Simulation summary

AlMn2NaO6 (C2/m) / DFT-HSE06 / theoretical band gap 3.53 eV
U3Rh2PtZn3 (P-62m) / DFT-r2SCAN (remark: the magnetic order is undecided) / magnetic moment per atom 0.00 Bohr magnetons per atom
full-Heusler K2CsSb / DFT-HSE06 / magnetic moment per atom 0.00 Bohr magnetons per atom
Fe3Ca2O8 (P-1) / r2SCAN+U / largest local moment 3.32 Bohr magnetons / magnetisation μ0M 0.00 T / FM stabilisation energy against the most favourable competing order -100 meV per magnetic atom
Li5Cu3S4 (P3m1) / r2SCANh / mean atomic volume 13.9 Å^3/atom
TaLaSrO5 (Cmc21) / r2SCAN+rVV10 / formation energy -3.46 eV atom⁻¹
CoMn2ThGe (I4mm) / DFT-r2SCAN / mean atomic volume 18.0 Å^3/atom
spinel Sc2CdS4 / GW (G0W0 from r2SCAN) / theoretical band gap 2.45 eV; vs measured: band gap 2.3 eV (spinel)
orthorhombic BaCl2 (Pnma) / r2SCAN0 / magnetic moment per atom 0.00 Bohr magnetons per atom
Pd3Ti4Mg (P4/mmm) / DFT-r2SCAN / K0 121 GPa
VSiB (Cmcm) / DFT-PBE / density ρ 4.92 g/cm³ / E_compound − E_competing phases 27 meV/atom / cohesive energy per atom 5.98 eV atom⁻¹ / density of states at the Fermi energy 0.22 per eV per atom
Co2Na5F12 (P1) / PBE+U (remark: the magnetic order is undecided) / magnetic moment per atom 0.05 Bohr magnetons per atom